Calculated properties

When a PKA on the Si sublattice of SiC (P63mc) (4H phase, 192-atom simulation cell at 0 K, primary knock-on atom at one of the nonequivalent lattice sites with 4 carbon neighbours, launched roughly 3° from [0001] and 3° from head-on with a bonded atom, its line of flight missing the carbon atom 1.9 Å ahead by 0.1 Å) is calculated with r²SCAN molecular dynamics, the highest kinetic energy reached by any atom except the primary knock-on atom after a recoil of 74 eV is 50.0 eV.
When a PKA on the Al sublattice of Al2O3 (corundum-type, 6-fold O coordination, 190-atom cell, T = 0 K, launched along [0.22 -0.47 0.25 1] at 41° to the vector to a bonded neighbor, aimed to pass 0.7 Å from the Al atom 2.6 Å ahead) is calculated with r²SCAN molecular dynamics, the highest kinetic energy reached by any atom except the primary knock-on atom after a recoil of 4.8 eV is 0.7 eV, the highest kinetic energy reached by any atom except the primary knock-on atom after a recoil of 8.29 eV is 1.6 eV, the highest kinetic energy reached by any atom except the primary knock-on atom after a recoil of 14.3 eV is 3.8 eV, the highest kinetic energy reached by any atom except the primary knock-on atom after a recoil of 17.2 eV is 5.0 eV, the highest kinetic energy reached by any atom except the primary knock-on atom after a recoil of 20.6 eV is 6.7 eV and the highest kinetic energy reached by any atom except the primary knock-on atom after a recoil of 24.8 eV is 9.1 eV.
We ran r²SCAN molecular dynamics on a PKA on the Se sublattice of WSe2 (polytype 2H, knock-on atom with 3 bonds to W, 150-atom box at 0 K, r2SCAN+rVV10 cell parameters, knock-on direction roughly 3° from [10-10] and 65° away from heading toward a bonded neighbor, W atom 3.9 Å ahead lying 1.5 Å off the launch axis) and found that its highest kinetic energy reached by any atom except the primary knock-on atom after a recoil of 24.8 eV is 4.4 eV, its highest kinetic energy reached by any atom except the primary knock-on atom after a recoil of 29.7 eV is 5.4 eV, its highest kinetic energy reached by any atom except the primary knock-on atom after a recoil of 35.7 eV is 6.5 eV, its highest kinetic energy reached by any atom except the primary knock-on atom after a recoil of 42.8 eV is 7.3 eV, its highest kinetic energy reached by any atom except the primary knock-on atom after a recoil of 46.9 eV is 7.8 eV and its highest kinetic energy reached by any atom except the primary knock-on atom after a recoil of 51.4 eV is 8.1 eV.
We ran r²SCAN molecular dynamics on a PKA on the O sublattice of HfO2 (monoclinic P2_1/c baddeleyite structure with a < b < c and β = 99°, CN = 3 (Hf), 192-atom cell, 0 K, knock-on direction [-0.48 0.21 1], 46° off aiming at a bonded neighbour, line of flight 1.1 Å from the O atom 2.5 Å in front) and found that its highest kinetic energy reached by any atom except the primary knock-on atom after a recoil of 11.9 eV is 1.5 eV, its highest kinetic energy reached by any atom except the primary knock-on atom after a recoil of 14.3 eV is 1.8 eV, its highest kinetic energy reached by any atom except the primary knock-on atom after a recoil of 17.2 eV is 2.1 eV, its highest kinetic energy reached by any atom except the primary knock-on atom after a recoil of 20.6 eV is 3.0 eV, its highest kinetic energy reached by any atom except the primary knock-on atom after a recoil of 24.8 eV is 3.7 eV and its highest kinetic energy reached by any atom except the primary knock-on atom after a recoil of 29.7 eV is 2.8 eV.
When a PKA on the Ga sublattice of InGaAs2 (ZB with CuAu ordering, 4 As nearest neighbours, 144-atom cell, 0 K, PKA direction [-0.41 -1 -0.02], 41° off the nearest-neighbour bond, straight-line miss distance 1.3 Å at the As atom 4.7 Å ahead) is calculated with r²SCAN molecular dynamics, the highest kinetic energy reached by any atom except the primary knock-on atom after a recoil of 20.6 eV is 7.2 eV, the highest kinetic energy reached by any atom except the primary knock-on atom after a recoil of 22.6 eV is 8.5 eV and the highest kinetic energy reached by any atom except the primary knock-on atom after a recoil of 24.8 eV is 10.0 eV.
When a PKA on the N sublattice of BN (F-43m) (184-atom cell, T = 0 K, struck atom bound to 4 B atoms, initial momentum tilted about 3° from [111] and 68° from the direction of a bonding partner, B atom 4.7 Å forward along the recoil axis at a lateral offset of 0.2 Å) is calculated with r²SCAN molecular dynamics, the highest kinetic energy reached by any atom except the primary knock-on atom after a recoil of 11.9 eV is 0.6 eV, the highest kinetic energy reached by any atom except the primary knock-on atom after a recoil of 14.3 eV is 0.8 eV, the highest kinetic energy reached by any atom except the primary knock-on atom after a recoil of 17.2 eV is 0.9 eV, the highest kinetic energy reached by any atom except the primary knock-on atom after a recoil of 20.6 eV is 1.2 eV, the highest kinetic energy reached by any atom except the primary knock-on atom after a recoil of 24.8 eV is 1.4 eV and the highest kinetic energy reached by any atom except the primary knock-on atom after a recoil of 29.7 eV is 3.4 eV.
When a PKA on the Te sublattice of Sb2Te3 (tetradymite, 3 Sb neighbours, 140 atoms, 0 K, r2SCAN+rVV10 lattice, kick ~3° from a bond line, directed toward the bonded atom, 3° off the nearest bond, θ = 53° from c, impact parameter 0.2 Å at the Sb atom 3.0 Å downstream) is calculated with r²SCAN molecular dynamics, the highest kinetic energy reached by any atom except the primary knock-on atom after a recoil of 6.91 eV is 4.3 eV, the highest kinetic energy reached by any atom except the primary knock-on atom after a recoil of 11.9 eV is 8.0 eV, the highest kinetic energy reached by any atom except the primary knock-on atom after a recoil of 17.2 eV is 12.3 eV, the highest kinetic energy reached by any atom except the primary knock-on atom after a recoil of 20.6 eV is 15.1 eV, the highest kinetic energy reached by any atom except the primary knock-on atom after a recoil of 24.8 eV is 18.6 eV and the highest kinetic energy reached by any atom except the primary knock-on atom after a recoil of 29.7 eV is 22.7 eV.